At the r²SCAN level, tetragonal AlZn2CuNi3Ta in P4/nmm, no. 129 shows a formation energy of -0.3 eV per atom.

According to r²SCAN, the orthorhombic CrZn2N3(010) surface in Cmc21, no. 36 has a work function of 4.3 eV.

At the r²SCAN+U level, tetragonal VFeLi2O4 in I-4m2, no. 119 shows a shear modulus of 91 GPa and a Young's modulus of 224 GPa.

According to r²SCAN, triclinic MnGeSi2N5 in P-1, no. 2 has a largest atomic moment of 3.18 μB, a magnetisation of 0.00 T and a lead of parallel spins over the best other order of -116 meV per magnetic atom.

At the r²SCAN level, CoNi2 in P-3m1 shows a volume of 11 Å³ per atom.

According to r²SCAN, the orthorhombic GaMn5N2(001) surface in Cmcm, no. 63 has a surface energy of 1.4 J/m².

At the a learned potential, on a structure that the potential relaxed and DFT didn't level, CuCd2O3 in P21/c shows a volume by a learned potential, on a structure that it relaxed and DFT didn't of 11.65 Å³ per atom, a formation energy by a learned potential, on a structure that it relaxed and DFT didn't of -1.043 eV per atom and an energy above rivals by a learned potential, on a structure that it relaxed and DFT didn't of 83 meV per atom.

At the r²SCAN level, rhombohedral Co3V5Y in R-3m, no. 166 shows a formation energy of 0.1 eV per atom.